At the r2SCAN level, Ag₃Zr₂(100) surface [No. 129] (7.0 Å slab) shows a work function of 3.62 eV.

According to r2SCAN, neutral antisite titanium on the zirconium sublattice in a sheet of TiZr₂Se₆ (supercell size: 36 atoms, reference: pure elements) has a defect formation energy of 0.90 eV.

At the PBEsol level, tellurium at the silver position (5-fold site) in Ag₆GeSO₈ [No. 141] (site fraction 1/12) shows a substitution energy of -0.17 eV.

According to vdW-DF-cx, a 2D slab of GaS₂ [No. 2] (1 layer thick) (remark: doubtful) has a mean electron mass of 0.38 electron masses.

At the PET-OMat-S (machine-learned potential) level, Hf4NiGe [I422] shows an energy of formation of -0.45 eV per atom.

According to LDA, Pd₂Sr₂Ba(100) surface [No. 36] (4.5 Å slab) (remark: doubtful: it includes the strain energy of another functional's geometry) has a surface energy of 0.80 J/m².

At the HSE06 level, a 2D slab of Mo₂WO₈ shows a density of states within about 0.4 eV of the Fermi level of 0.200 states/eV per atom.

According to rMS-RPBEl, a neutral indium vacancy in InZnNO [No. 26] (32 atoms per supercell) has a net spin moment of the cell of 2.951 μB and a largest spin moment on one atom of 0.628 μB.

At the r2SCAN level, AlGa₈Sc₂ [No. 123] shows a density of states within about 0.4 eV of the Fermi level of 0.334 states/eV per atom.

At the r2SCAN level, Cu₄Si₂Te₅Se [No. 1] shows an energy of formation of -0.14 eV per atom.

According to HSE06, In₄GaAsPSb₃ [No. 6] (remark: doubtful: it includes the strain energy of another functional's geometry) has an energy of mixing from GaIn4As2Sb3 and GaIn4P2Sb3 in the R3m structure of 0.212 meV/atom.

At the PET-MAD-S 1.6 (machine-learned potential) level, Zn₆Ag₅Au(100) surface [No. 12] (13.5 Å slab) (remark: doubtful) shows a surface energy of 0.93 J/m².